DFT-r2SCAN run on amorphous In-Ga-Zn-O (In:Ga:Zn = 3:2:1), H atom (neighbours Ga at 1.58 Å (which has 3 O), In at 2.22 Å (5 O); nearest O at 2.62 and 2.65 Å; H at 2.17 Å) at an O vacancy holding two H (charge 0; as two H on metals; the missing O was bonded to 2 In and 1 Ga; nearest metals Ga at 2.0 Å, In at 2.0 Å, In at 2.2 Å, Ga at 3.2 Å and Ga at 3.4 Å) (remark: such values missed their lab check, which had only other elements; a learned potential made the glass) finished: C_Q(²H) = 0.066 MHz, η (EFG) = 0.26
ωB97X-D3(BJ) run on gaseous MnCp(CO)2(PH3)⁺, doublet, cation of: dicarbonyl(cyclopentadienyl)(phosphine)manganese finished: Hirshfeld charge of the manganese atom = 0.07 e, Hirshfeld charge of the cyclopentadienyl ligand = 0.33 e, net charge on each carbonyl ligand from Hirshfeld population analysis = 0.11 e, Hirshfeld partial charge on the phosphine ligand = 0.38 e, net Hirshfeld spin population at the Mn site = 0.95, Hirshfeld ρ_spin(Cp) = 0.00
DFT-HSE06 run on gallium nitride, Mn_{Ga}-Hᵢ pair, lowest-energy configuration for each charge state (remark: the pair may not be bound; not checked against measurements) finished: relaxation volume ΔV_rel of the +2 charge state, Fermi energy at the valence band edge = 7.6 Å^3, V_rel (q = +2, EF = CBM) = 19.8 Å^3, rate of change of the formation energy with equibiaxial tensile strain in (001), charge +2, Fermi level at the top of the valence band = -116 meV/%, slope of defect formation energy vs. tensile strain, uniaxial stress along [100], charge +2, Fermi level at the valence band edge = -39 meV/%
DFT-r2SCAN run on copper dialuminide [I4/mcm, #140], C16 phase, pure shear stress on the (110) plane in the [1-11] direction finished: small-strain shear modulus = 54 GPa
PBEsol on rescaled r²SCAN geometries run on dimolybdenum nitride [I4₁/amd, #141], freestanding (001) thin film (t = 1.19 nm), 18-layer slab, 300 K, transport along the lower-conductance in-plane ⟨100⟩ direction (remark: not checked against measurements) finished: ballistic conductance per unit width for a Fermi level shift of -0.2 eV = 8.76 G₀/nm, ballistic conductance per unit width for a Fermi level shift of -0.1 eV = 8.32 G₀/nm, ballistic conductance per unit width for a Fermi level shift of +0.1 eV = 5.76 G₀/nm, ballistic conductance per unit width for a Fermi level shift of +0.2 eV = 6.84 G₀/nm
r²SCAN ΔSCF on r²SCAN+rVV10 geometries run on clean Rh(111) surface, surface Rh atom (bonded to 9 Rh, and to Ru of the adsorbate; level with the adsorbate-free surface's top heavy atom; one of 3 alike) beside reacted RuCp2 (split into C5H5Ru (on Rh) and C5H5 (on Rh)), surface concentration Γ = 1.01 nm⁻² (remark: its lab check passed, but had no case like this; other products may be lower) finished: Rh 3d5/2 binding energy (referenced to the Fermi level, calibrated to one measured line) = 307.05 eV, binding energy offset of the rhodium 3d5/2 photoemission peak from the substrate's own peak = -0.17 eV, initial-state component of the Rh 3d5/2 binding energy shift with respect to the substrate line = -0.22 eV, final-state component of the Rh 3d5/2 CLS (referenced to the substrate line) = 0.05 eV
LAK on r²SCAN geometries run on amorphous Ga-Zn oxide (Ga:Zn = 1:2), Ga atom (bonded to 5 O; 3.10 Å from the defect) at an O vacancy (charge 0; the missing O was bonded to 3 Ga and 1 Zn; nearest metals Ga at 1.6 Å, Ga at 1.7 Å, Ga at 2.1 Å, Zn at 2.4 Å and Ga at 3.1 Å) (remark: such values missed their lab check; a learned potential made the glass; the sign means little, as η is near 1) finished: gallium-71 quadrupolar coupling C_Q = -11.3 MHz
RPBE-D3//r²SCAN+rVV10 run on EtSH adsorbed on bare rutile GeO2(110), coverage 0.93 per nm², intact (remark: not checked against measurements; depends on the slab's thickness) finished: adsorption energy (negative if bound) = -1.28 eV